Computed values

| Compound | System | Method | Remark | C_Q (e²qQ/h) of ¹⁷O [MHz] |
|---|---|---|---|---|
| amorphous InGaZnO₄ generated with a cooling rate of 3 K/ps | O atom (bonded to 2 In and 1 Ga at 1.81 to 2.13 Å), sample 7, generated by quenching, no defect introduced | r2SCAN with semicore states | such values missed their lab check; a learned potential made the glass | 4.74 |